Computed values

calcium lanthanum titanium oxide Ca2La4Ti5O18 [R-3m] by HSE -> computed band gap 3.87 eV
CsYGeBr6 [P312] by r2SCAN+rVV10 -> m*_DOS (electrons) 2.9 m0, conduction-band effective DOS at 300 K 1.3e+20 cm^-3, E_CB2 − E_CB1 0.18 eV, effective hole mass 21 m0, hole DOS effective mass 17 m0, effective density of states for holes at T = 300 K 1.7e+21 cm^-3
barium vanadium sulfide Ba3VS5 [Pnma] by r2SCAN+rVV10 -> mean net atomic charge of Ba from Bader analysis 1.49 e, mean net atomic charge of V from Bader analysis 1.52 e, mean net atomic charge of S from Bader analysis -1.20 e
GaTeCl [Pnnm] by r2SCAN+rVV10 -> m*e (∥ layers) 0.33 m0, m*_DOS (electrons) 1.4 m0, conduction-band effective DOS at 300 K 4.3e+19 cm^-3, E_CB2 − E_CB1 0.00 eV, effective hole mass 0.47 m0, effective hole mass in the layer plane 0.33 m0
CoP3 [Im-3] by r²SCAN -> Co-site Vzz -3.45 ×10²¹ V/m², Co quadrupolar asymmetry parameter ηQ 0.00, size of the Co NMR quadrupolar coupling CQ 35.1 MHz, highest pure quadrupole resonance frequency of cobalt 7.52 MHz, P-site Vzz -5.71 ×10²¹ V/m², P quadrupolar asymmetry parameter ηQ 0.73
CuZn11Ga17 intermetallic [Cm] by r²SCAN -> distance between the nearest copper and gallium atoms 2.49 Å, shortest Ga–Ga bond length 2.51 Å, distance between the nearest copper and zinc atoms 2.52 Å, distance between the nearest zinc and gallium atoms 2.53 Å, shortest Zn–Zn bond length 2.58 Å
CoMoPoO6 [P21212] by r2SCAN+U+rVV10 -> m*e (∥ layers) 1.1 m0, m*_DOS (electrons) 2.4 m0, conduction-band effective DOS at 300 K 9.2e+19 cm^-3, separation between the lowest conduction band and the next one of the same spin 0.00 eV, effective hole mass 4.2 m0, effective hole mass in the layer plane 3.0 m0
Sc2GaF9 [P-3m1] by r²SCAN -> Sc 3d electron count per atom (filled states) 1.0, mean energy of the filled scandium 3d states measured from the valence band edge -2.07 eV, Ga 4s electron count per atom (filled states) 0.4, mean energy of the filled gallium 4s states measured from the valence band edge -5.08 eV, Ga 4p electron count per atom (filled states) 0.5, mean energy of the filled gallium 4p states measured from the valence band edge -3.02 eV